Computed values

trigonal MoWS2Se2 (P3m1); GFN1-xTB (tight binding); wavenumber of the lowest-lying optical phonon at the Brillouin zone centre (negative if imaginary): 13.73 cm^-1
trigonal MoHfCN (P3m1); PET-OMAD-S (machine-learned potential); wavenumber of the lowest-lying optical phonon at the Brillouin zone centre (negative if imaginary): 144.1 cm^-1
rhombohedral scandium aluminate (ScAlO3) (R32); MACE-MPA-0+D3(BJ) (machine-learned potential); wavenumber of the lowest-lying optical phonon at the Brillouin zone centre (negative if imaginary): 203.7 cm^-1
Ta2NbC3 (Pmc21); MACE-MPA-0 (machine-learned potential); wavenumber of the lowest-lying optical phonon at the Brillouin zone centre (negative if imaginary): 76.97 cm^-1
cubic palladium ditelluride (PdTe2) (Pa-3); PBEsol; wavenumber of the lowest-lying optical phonon at the Brillouin zone centre (negative if imaginary): 52.85 cm^-1
hexagonal rubidium arsenide, +2% (0001) biaxial strain, out-of-plane dimension fixed; PBE; wavenumber of the lowest-lying optical phonon at the Brillouin zone centre (negative if imaginary): 32.14 cm^-1
hexagonal boron phosphide (BP) (P-6m2), +1% biaxial strain parallel to (0001); LDA; wavenumber of the lowest-lying optical phonon at the Brillouin zone centre (negative if imaginary): 41.15 cm^-1
trigonal PtRb2C2 (P-3m1); PBE; wavenumber of the lowest-lying optical phonon at the Brillouin zone centre (negative if imaginary): 35.17 cm^-1
Na3Li3P2 (Pmmm); MACE-MPA-0 (machine-learned potential); wavenumber of the lowest-lying optical phonon at the Brillouin zone centre (negative if imaginary): -62.04 cm^-1
Al2O3 (R3m); PBEsol; wavenumber of the lowest-lying optical phonon at the Brillouin zone centre (negative if imaginary): 225.7 cm^-1; mean clamped-ion dielectric constant: 3.293 [experiment: Al2O3 (phase not stated): electronic permittivity 3.1]
cubic Cd2PtLi (Fm-3m), with the lattice vectors of LiPtIn2; PET-OMAD-S (machine-learned potential); wavenumber of the lowest-lying optical phonon at the Brillouin zone centre (negative if imaginary): 112.5 cm^-1
BaCaHf2O6 (Pmm2); SevenNet-l3i5 (machine-learned potential); wavenumber of the lowest-lying optical phonon at the Brillouin zone centre (negative if imaginary): -109.0 cm^-1
monoclinic GaIn2PAs2 (Cm), +2% biaxial strain parallel to (001); SevenNet-l3i5 (machine-learned potential); wavenumber of the lowest-lying optical phonon at the Brillouin zone centre (negative if imaginary): 67.24 cm^-1
trigonal Ge7C (P3m1); PBE; wavenumber of the lowest-lying optical phonon at the Brillouin zone centre (negative if imaginary): 50.47 cm^-1
hcp copper; GFN1-xTB (tight binding); wavenumber of the lowest-lying optical phonon at the Brillouin zone centre (negative if imaginary): 66.03 cm^-1
2H-MoTe2 (P63/mmc), +2% uniaxial strain along [11-20], other dimensions held; vdW-DF-cx; wavenumber of the lowest-lying optical phonon at the Brillouin zone centre (negative if imaginary): 18.45 cm^-1
trigonal Al4Te2SeS (P3m1), under 2 GPa; r²SCAN+D4; wavenumber of the lowest-lying optical phonon at the Brillouin zone centre (negative if imaginary): 28.94 cm^-1
beta-gallium selenide (P6_3/mmc), +1.6% biaxial strain parallel to (0001); PBEsol+D3(BJ); wavenumber of the lowest-lying optical phonon at the Brillouin zone centre (negative if imaginary): 25.78 cm^-1
tetragonal PbTiO3 (P4mm), +0.8% uniaxial strain along [110]; r²SCAN; wavenumber of the lowest-lying optical phonon at the Brillouin zone centre (negative if imaginary): 92.25 cm^-1
BaSc2Si2O8 (P-3); SevenNet-l3i5 (machine-learned potential); wavenumber of the lowest-lying optical phonon at the Brillouin zone centre (negative if imaginary): 69.32 cm^-1
Na4OI2 (I4/mmm); PBEsol; wavenumber of the lowest-lying optical phonon at the Brillouin zone centre (negative if imaginary): 51.18 cm^-1
2H-aluminum nitride; PBE+D3(BJ)-ATM; wavenumber of the lowest-lying optical phonon at the Brillouin zone centre (negative if imaginary): 236.5 cm^-1; mean clamped-ion dielectric constant: 4.513; zero-frequency electronic refractive index (directional average): 2.124; Δn (ne − no): 0.052 [experiment: electronic permittivity 4.6, refractive index 2.15 (infrared)]
ZrSi6C5Ge2 (R3m); PET-OMAD-S (machine-learned potential); wavenumber of the lowest-lying optical phonon at the Brillouin zone centre (negative if imaginary): 11.81 cm^-1
Pb2TiSnO6 (Fm-3m); SevenNet-l3i5 (machine-learned potential); wavenumber of the lowest-lying optical phonon at the Brillouin zone centre (negative if imaginary): -108.2 cm^-1
rhombohedral Al4PAs2Sb (R3m), ε_[0001] = +1%, uniaxial; PBEsol; wavenumber of the lowest-lying optical phonon at the Brillouin zone centre (negative if imaginary): 47.86 cm^-1
orthorhombic Ta5Zr2NbSi4 (Cmm2); MACE-MPA-0 (machine-learned potential); wavenumber of the lowest-lying optical phonon at the Brillouin zone centre (negative if imaginary): 71.48 cm^-1
hexagonal In3La5 (P6_3/mcm); r²SCAN; wavenumber of the lowest-lying optical phonon at the Brillouin zone centre (negative if imaginary): -44.36 cm^-1
tetragonal Sn2CaBaO6 (P4/mmm); SevenNet-l3i5 (machine-learned potential); wavenumber of the lowest-lying optical phonon at the Brillouin zone centre (negative if imaginary): -127.4 cm^-1
hexagonal Ti2NBr (P-6m2), +2% biaxial strain parallel to (0001); PBE; wavenumber of the lowest-lying optical phonon at the Brillouin zone centre (negative if imaginary): 137.6 cm^-1
CdZnTe2 (P3m1); PBEsol+D3; wavenumber of the lowest-lying optical phonon at the Brillouin zone centre (negative if imaginary): 21.16 cm^-1
tetragonal Hf3SrBa2O9 (P4/mmm); SevenNet-0 (machine-learned potential); wavenumber of the lowest-lying optical phonon at the Brillouin zone centre (negative if imaginary): 29.04 cm^-1
tetragonal Cd2BaPAs (P4mm); PBEsol; wavenumber of the lowest-lying optical phonon at the Brillouin zone centre (negative if imaginary): 49.01 cm^-1